DFT-PBEsol gives the (001) facet of Pd$_{3}$AuSn [C2/c] (9.2 Å film) a surface energy of 1.2 J/m2. MACE-MPA-0 (machine-learned potential) gives the (001) surface of Hf3Nb2C3N2 [I4/mmm] (11.3 Å film) a surface energy of 2.6 J/m2. DFT (r2SCAN) gives Li6Ac2AsP3 [Cm] a formation energy of -1.1 eV/atom. DFT (LDA) predicts that a neutral iron vacancy in Sr$_{3}$Fe$_{2}$O$_{4}$Cl$_{2}$ [I4/mmm] (33-atom cell, from the pure elements) (remark: doubtful: it includes the strain energy of another functional's geometry) has a formation energy of -0.1 eV. rVV10 gives a sheet of AgCrO3F [C2/m] (2 layers) an ionization potential of 7.6 eV. DFT (r2SCAN) gives ScAsO$_{3}$ [R3m] a bulk modulus of 93 GPa. HISS predicts that the (001) facet of ZrCuGe [Pnma] (3.7 Å film) has a density of states within about 0.2 eV of the Fermi level of 0.419 states/eV per atom. DFT (r2SCAN) gives gallium incorporated on the beryllium sublattice in BeZn$_{3}$Se$_{4}$ [I$\bar{4}$2m] (1 in 4) a lattice constant a of 5.602 Å, a lattice constant c of 11.18 Å, a mean distance from the doped site to its 4 nearest neighbours of 2.535 Å and a change in volume per atom of 3.200 %. r²SCAN+SOC predicts that the (0001) surface of ZrZn3 [P63/mmc] (6.5 Å film) (remark: doubtful) has a density of states within about 0.2 eV of the Fermi level of 0.571 states/eV per atom. MS-B86bl predicts that the (010) facet of Mg$_{2}$Au$_{3}$Cu [Cmmm] (6.7 Å film) has a work function of 4.2 eV. mBEEF predicts that phosphorus incorporated on the nitrogen sublattice in Ca$_{4}$Sn$_{2}$N [I4$_{1}$/amd] (1 in 4) (remark: doubtful: it includes the strain energy of another functional's geometry) has a substitution energy of 0.6 eV. r²SCAN+rVV10 predicts that a neutral tellurium vacancy (site 4 of 7) in ScGeSb$_{3}$Te$_{7}$ [P3m1] (36-atom cell) has a mean outward shift of the defect site's first shell of neighbours of -0.006 Å and a largest shift of a host atom of 0.654 Å.